- O vacancy decorated with 2 H atoms in the interfacial region of orthorhombic Hf0.5Zr0.5O2(100) on amorphous SiO2, orthorhombic Hf0.5Zr0.5O2 side, distance to interface 1 = 0.3 Å: DFT-HSE06 (remark: one site in one model; a metastable level; the passivant doesn't stay bonded at the defect; its depth differs with its charge; this method missed its lab check) ε(+3/+2) − E_VBM (orthorhombic Hf0.5Zr0.5O2) 1.47 eV
- vacant O site near the interface of orthorhombic-phase Hf0.5Zr0.5O2(100) on amorphous Al2O3, within a-Al2O3, 4.2 Å beyond interface 1, first shell of 3 Al: DFT-r2SCAN (remark: one site in one model; a metastable level in HSE06; the same calculation in HSE06 missed its lab check) ε(+1/0) − E_VBM (orthorhombic Hf0.5Zr0.5O2) 2.94 eV